Relaxed structures from a DFT study of the reaction H2(g) + C2H5* → H* + C2H6(g) (exchange with a surface group; the molecule's H atom bonds to the surface group's C atom, and the rest of the molecule stays on the surface) at a surface In atom on otherwise H-covered InN(0001)

They can include metastable forms and reference structures, such as a clean host or a free molecule. Learned potentials proposed many of the starting structures, and made any amorphous part.

A slab (B3C2F9H24In48N48), relaxed in r2SCAN+rVV10 with the first 45 atoms held:
134
Lattice="12.2549 0 0 -6.1275 10.6131 0 0 0 27.5" pbc="T T F"
F 3.507 1.156 6
F 9.5 2.459 6
F -0.753 3.46 6
F -2.62 4.693 6
F 3.373 5.997 6
F 5.375 6.998 6
F 3.507 8.231 6
F -2.754 9.535 6
F -0.753 10.536 6
B 4.085 0 6.457
B -2.042 3.538 6.457
B 4.085 7.075 6.457
H 10.213 0 6.987
H 1.021 1.769 6.987
H 7.149 1.769 6.987
H 4.085 3.538 6.987
H 1.021 5.307 6.987
H 7.149 5.307 6.987
H -2.043 7.075 6.987
H -5.106 8.844 6.987
H 1.021 8.844 6.987
N 4.085 0 7.997
N 10.213 0 7.997
N 1.021 1.769 7.997
N 7.149 1.769 7.997
N -2.042 3.538 7.997
N 4.085 3.538 7.997
N 1.021 5.307 7.997
N 7.149 5.307 7.997
N -2.043 7.075 7.997
N 4.085 7.075 7.997
N -5.106 8.844 7.997
N 1.021 8.844 7.997
In 2.042 0 8.685
In 8.17 0 8.685
In -1.021 1.769 8.685
In 5.106 1.769 8.685
In 2.042 3.538 8.685
In 8.17 3.538 8.685
In -1.021 5.307 8.685
In 5.106 5.307 8.685
In -4.085 7.075 8.685
In 2.042 7.075 8.685
In -1.021 8.844 8.685
In 5.106 8.844 8.685
N 2.037 -0.001 10.844
N -1.02 1.766 10.847
N 5.108 1.772 10.846
N 2.042 3.538 10.826
N 8.166 3.542 10.847
N -1.019 5.312 10.847
N 5.107 5.303 10.845
N -4.085 7.076 10.828
N 2.04 7.076 10.847
N -1.02 8.84 10.845
N 5.11 8.845 10.847
N 2.042 10.611 10.825
In 1.024 1.77 11.548
In 7.152 1.767 11.541
In 4.083 3.538 11.547
In 1.023 5.305 11.547
In 1.02 8.846 11.549
In 4.083 10.61 11.543
In -2.042 3.54 11.553
In 7.147 5.312 11.55
In -2.045 7.077 11.552
In 4.086 7.074 11.558
In -5.104 8.843 11.552
In -2.044 10.611 11.551
N 1.028 1.777 13.694
N 7.162 1.76 13.686
N -2.04 3.544 13.738
N 4.074 3.535 13.693
N 1.03 5.299 13.693
N 7.145 5.322 13.699
N -2.054 7.079 13.701
N 4.087 7.071 13.741
N -5.098 8.838 13.7
N 1.02 8.855 13.696
N -2.046 10.61 13.729
N 4.074 10.606 13.688
In 2.015 0.003 14.405
In 11.247 1.737 14.38
In 5.126 1.788 14.38
In 8.136 3.543 14.382
In -1 5.34 14.394
In 5.114 5.272 14.412
In 2.012 7.079 14.394
In -1.011 8.824 14.409
In 5.124 8.868 14.398
In 2.044 10.612 14.446
In 2.043 3.537 14.452
In -4.086 7.077 14.458
N 11.237 1.732 16.546
N 5.15 1.789 16.532
N 2.008 0.011 16.577
N 2.041 3.538 16.574
N 8.136 3.554 16.551
N -0.996 5.344 16.569
N 5.109 5.261 16.589
N -4.086 7.078 16.583
N 2.005 7.082 16.559
N -1.011 8.82 16.581
N 5.128 8.871 16.565
N 2.048 10.609 16.568
In 4.09 0.019 16.948
In -2.04 3.541 16.88
In 4.082 7.075 16.924
In 1.013 1.798 17.388
In 7.173 1.756 17.372
In 4.071 3.505 17.417
In 1.042 5.291 17.394
In 7.156 5.327 17.4
In -2.065 7.078 17.411
In -5.094 8.832 17.404
In 1.032 8.867 17.398
In 4.064 10.609 17.398
H 0.891 1.801 19.117
H 7.208 1.833 19.105
H 1.072 5.349 19.129
H 7.099 5.297 19.135
H -2.023 7.063 19.142
H 1.037 8.829 19.132
H 7.134 8.864 19.138
H 4.109 10.597 19.129
H 3.186 1.005 19.35
H 4.981 1.041 19.439
H 3.616 7.034 19.526
H 4.363 6.959 19.548
C 4.043 3.012 19.556
C 4.056 1.505 19.801
H 3.143 3.462 19.98
H 4.909 3.48 20.028
H 4 1.258 20.866

A slab (B3C2F9H24In48N48), relaxed in r2SCAN+rVV10 with the first 45 atoms held:
134
Lattice="12.2549 0 0 -6.1275 10.6131 0 0 0 27.5" pbc="T T F"
F 3.507 1.156 6
F 9.5 2.459 6
F -0.753 3.46 6
F -2.62 4.693 6
F 3.373 5.997 6
F 5.375 6.998 6
F 3.507 8.231 6
F -2.754 9.535 6
F -0.753 10.536 6
B 4.085 0 6.457
B -2.042 3.538 6.457
B 4.085 7.075 6.457
H 10.213 0 6.987
H 1.021 1.769 6.987
H 7.149 1.769 6.987
H 4.085 3.538 6.987
H 1.021 5.307 6.987
H 7.149 5.307 6.987
H -2.043 7.075 6.987
H -5.106 8.844 6.987
H 1.021 8.844 6.987
N 4.085 0 7.997
N 10.213 0 7.997
N 1.021 1.769 7.997
N 7.149 1.769 7.997
N -2.042 3.538 7.997
N 4.085 3.538 7.997
N 1.021 5.307 7.997
N 7.149 5.307 7.997
N -2.043 7.075 7.997
N 4.085 7.075 7.997
N -5.106 8.844 7.997
N 1.021 8.844 7.997
In 2.042 0 8.685
In 8.17 0 8.685
In -1.021 1.769 8.685
In 5.106 1.769 8.685
In 2.042 3.538 8.685
In 8.17 3.538 8.685
In -1.021 5.307 8.685
In 5.106 5.307 8.685
In -4.085 7.075 8.685
In 2.042 7.075 8.685
In -1.021 8.844 8.685
In 5.106 8.844 8.685
N 2.039 -0.001 10.846
N 8.17 -0.001 10.826
N -1.018 1.766 10.846
N 5.106 1.773 10.847
N 2.044 3.538 10.827
N 8.165 3.539 10.847
N -1.019 5.31 10.847
N 5.108 5.303 10.845
N 2.04 7.075 10.846
N 8.169 7.074 10.827
N -1.019 8.842 10.847
N 5.108 8.846 10.845
In 10.211 -0.001 11.544
In 1.025 1.772 11.546
In 7.149 1.766 11.544
In 1.024 5.304 11.548
In -2.046 7.076 11.546
In -5.106 8.842 11.548
In 1.023 8.845 11.547
In 4.085 0 11.556
In -2.043 3.539 11.553
In 4.084 3.54 11.552
In 7.147 5.309 11.551
In 4.086 7.074 11.556
N 4.085 0 13.741
N 10.202 -0.001 13.689
N 1.031 1.779 13.693
N 7.154 1.758 13.69
N -2.043 3.54 13.737
N 4.076 3.542 13.7
N 1.03 5.296 13.695
N 7.148 5.318 13.699
N -2.056 7.077 13.692
N 4.086 7.074 13.736
N 7.153 8.834 13.694
N 1.028 8.851 13.693
In 8.171 -0.001 14.446
In -1.004 1.74 14.385
In 5.124 1.799 14.396
In 8.135 3.538 14.386
In -1.003 5.338 14.389
In 5.118 5.283 14.416
In 2.016 7.074 14.397
In -1.003 8.815 14.392
In 5.119 8.87 14.396
In -4.12 10.611 14.393
In 2.045 3.538 14.459
In -4.086 7.076 14.453
N -1.001 1.74 16.553
N 5.131 1.798 16.564
N 2.043 3.537 16.581
N 8.132 3.536 16.556
N -1.006 5.343 16.559
N 5.121 5.282 16.59
N -4.085 7.077 16.576
N 2.007 7.073 16.563
N -1.001 8.81 16.564
N 5.121 8.882 16.558
N -4.123 10.61 16.566
N 2.045 10.61 16.567
In 4.086 0.001 16.889
In -2.042 3.539 16.883
In 4.083 7.085 16.941
In 10.193 0.007 17.393
In 7.165 1.746 17.393
In 1.03 1.789 17.398
In 4.065 3.533 17.438
In 1.03 5.287 17.393
In 7.165 5.324 17.398
In -2.066 7.076 17.404
In 7.153 8.825 17.399
In 1.034 8.863 17.392
H 10.227 0.041 19.123
H 0.984 1.731 19.129
H 7.179 1.773 19.126
H 0.981 5.323 19.126
H 7.182 5.271 19.131
H -2.019 7.082 19.134
H 1.057 8.818 19.126
H 7.104 8.838 19.131
H 3.559 7.898 19.442
H 4.25 7.618 19.531
C 4.118 3.404 19.622
H 3.256 2.795 19.907
H 5.02 2.837 19.867
H 3.192 5.308 20.134
H 4.964 5.358 20.075
C 4.102 4.743 20.347
H 4.144 4.608 21.433

A slab (B3C2F9H24In48N48), relaxed in r2SCAN+rVV10 with the first 45 atoms held:
134
Lattice="12.2549 0 0 -6.1275 10.6131 0 0 0 27.5" pbc="T T F"
F 3.507 1.156 6
F 9.5 2.459 6
F -0.753 3.46 6
F -2.62 4.693 6
F 3.373 5.997 6
F 5.375 6.998 6
F 3.507 8.231 6
F -2.754 9.535 6
F -0.753 10.536 6
B 4.085 0 6.457
B -2.042 3.538 6.457
B 4.085 7.075 6.457
H 10.213 0 6.987
H 1.021 1.769 6.987
H 7.149 1.769 6.987
H 4.085 3.538 6.987
H 1.021 5.307 6.987
H 7.149 5.307 6.987
H -2.043 7.075 6.987
H -5.106 8.844 6.987
H 1.021 8.844 6.987
N 4.085 0 7.997
N 10.213 0 7.997
N 1.021 1.769 7.997
N 7.149 1.769 7.997
N -2.042 3.538 7.997
N 4.085 3.538 7.997
N 1.021 5.307 7.997
N 7.149 5.307 7.997
N -2.043 7.075 7.997
N 4.085 7.075 7.997
N -5.106 8.844 7.997
N 1.021 8.844 7.997
In 2.042 0 8.685
In 8.17 0 8.685
In -1.021 1.769 8.685
In 5.106 1.769 8.685
In 2.042 3.538 8.685
In 8.17 3.538 8.685
In -1.021 5.307 8.685
In 5.106 5.307 8.685
In -4.085 7.075 8.685
In 2.042 7.075 8.685
In -1.021 8.844 8.685
In 5.106 8.844 8.685
N 2.038 0.001 10.847
N 8.17 0 10.825
N -1.018 1.767 10.847
N 5.107 1.773 10.847
N 2.043 3.538 10.826
N 8.166 3.54 10.847
N -1.019 5.31 10.847
N 5.108 5.302 10.845
N 2.039 7.074 10.846
N 8.169 7.075 10.827
N -1.02 8.842 10.846
N 5.108 8.847 10.846
In 10.211 0 11.545
In 1.024 1.773 11.55
In 7.15 1.767 11.544
In 1.024 5.303 11.548
In -2.046 7.076 11.545
In -5.105 8.843 11.546
In 1.023 8.846 11.545
In 4.084 0 11.555
In -2.043 3.538 11.555
In 4.082 3.539 11.55
In 7.147 5.309 11.55
In 4.086 7.074 11.554
N 10.203 0 13.691
N 1.03 1.782 13.698
N 7.157 1.76 13.69
N -2.043 3.537 13.74
N 4.073 3.539 13.697
N 1.029 5.295 13.696
N 7.148 5.318 13.698
N -2.056 7.077 13.692
N 4.087 7.073 13.736
N -5.1 8.835 13.693
N 1.027 8.855 13.691
N -2.043 10.612 13.739
In 2.009 0 14.393
In 8.171 0 14.448
In -1.004 1.739 14.392
In 5.125 1.797 14.391
In 8.134 3.539 14.391
In -1.005 5.337 14.387
In 5.117 5.277 14.41
In 2.014 7.076 14.39
In -1.003 8.815 14.392
In 5.121 8.87 14.392
In 2.046 3.54 14.465
In -4.086 7.076 14.452
N 2.005 0.001 16.566
N 8.174 0 16.569
N -1.002 1.737 16.564
N 5.132 1.798 16.555
N 2.041 3.544 16.593
N 8.129 3.542 16.563
N -1.01 5.343 16.556
N 5.115 5.272 16.583
N -4.087 7.078 16.575
N 2.007 7.08 16.554
N -1.002 8.81 16.565
N 5.125 8.879 16.555
In 4.088 0.003 16.888
In -2.044 3.539 16.886
In 4.083 7.081 16.918
In 7.161 1.747 17.393
In 1.032 1.789 17.403
In 4.061 3.529 17.444
In 1.025 5.3 17.39
In 7.156 5.329 17.398
In -2.068 7.076 17.402
In 7.155 8.827 17.398
In 1.035 8.865 17.393
In 4.064 10.611 17.397
H 1.01 1.748 19.136
H 7.172 1.779 19.125
H 7.127 5.311 19.133
H 0.961 5.382 19.118
H -2.029 7.078 19.133
H 1.053 8.816 19.127
H 7.115 8.849 19.13
H 4.108 10.603 19.129
H 4.428 7.226 19.531
H 3.727 7.497 19.5
C 4.278 3.231 19.607
H 4.246 2.143 19.735
H 5.305 3.533 19.827
H 2.26 3.592 20.348
H 3.307 4.997 20.441
C 3.286 3.91 20.538
H 3.511 3.676 21.584
